We ran r2SCAN on Sc3Cu4Ge2 (No. 189) and found that its partial DOS of Sc 3d states at EF per eV and Sc atom is 0.72, its partial DOS of Cu 3d states at EF per eV and Cu atom is 0.14, its partial DOS of Ge 4s states at EF per eV and Ge atom is 0.015 and its partial DOS of Ge 4p states at EF per eV and Ge atom is 0.26.
When Y2AsO (No. 59) is calculated with r2SCAN, the partial DOS of Y 4d states at EF per eV and Y atom is 0.58, the partial DOS of As 4s states at EF per eV and As atom is 0.006, the partial DOS of As 4p states at EF per eV and As atom is 0.054 and the partial DOS of O 2p states at EF per eV and O atom is 0.016.
We ran r2SCAN+rVV10 on Ba8PdO2 (No. 12) and found that its partial DOS of Ba 5d states at EF per eV and Ba atom is 0.62, its partial DOS of Pd 4d states at EF per eV and Pd atom is 0.050 and its partial DOS of O 2p states at EF per eV and O atom is 0.064.
When YZrRh2 (No. 123) is calculated with r2SCAN, the partial DOS of Y 4d states at EF per eV and Y atom is 0.35, the partial DOS of Zr 4d states at EF per eV and Zr atom is 0.92 and the partial DOS of Rh 4d states at EF per eV and Rh atom is 0.60.